Crystal  Symmetry  System  Functional  Remark  Result
Ga2Zr3  #127  -  r²SCAN  -  density of states within about 0.2 eV of the Fermi energy 1.052 states/eV per atom
Bi2O3  Pn-3m  -  LDA  doubtful  density of states within about 0.2 eV of the Fermi energy 0.380 states/eV per atom
Ni3La  #166  uniaxial strain ∥ [1-100]: +1%  GGA-PBEsol  doubtful  density of states within about 0.4 eV of the Fermi energy 0.822 states/eV per atom
ZnCuMg2S4  #99  -  PET-OMAD-S (machine-learned potential)  -  elastic stiffness c44 44.68 GPa; Poisson's ratio (Hill) 0.273; speed of sound (longitudinal, polycrystalline) 6.219 km/s; transverse elastic wave velocity in the polycrystal 3.476 km/s; elastic-constant Debye temperature TD 455.8 K